DFT results

Al3 Ni2 (space group Immm), +2% biaxial strain in (100), no Poisson relaxation | HSE06 hybrid DFT (remark: doubtful: it relaxed to a cell whose proportions differ from the given one's by over 8%) | theoretical energy gap: 0.00 eV
As1 Lu1 O6 Sr2 (space group Fm-3m) | DFT (PBEsol) | average ε∞: 4.240 | static refractive index n(0) averaged over directions: 2.059 | extraordinary minus ordinary refractive index: 0.000
As2 C1 Ca1 (space group R-3m) | DFT-LDA | volume: 28.1 Å³ per atom
BaInCu2 (space group R3m) | HSE06 hybrid DFT | lowest zone-center optical phonon frequency (negative if imaginary): 52.24 1/cm